Calculated properties

Task: estimate the r2SCAN meta-GGA result for N at the asymmetric 52.2° grain boundary (3 -4 0)/(2 -11 10) (Σ75) in fcc Cu (lowest arrangement found, 8.34 solute atoms per nm²) (remark: not checked against measurements; the solute changed the boundary's structure; a lower structure may exist).
Answer: mean E_seg per solute from the lowest-energy site in bulk Cu, negative if bound -0.88 eV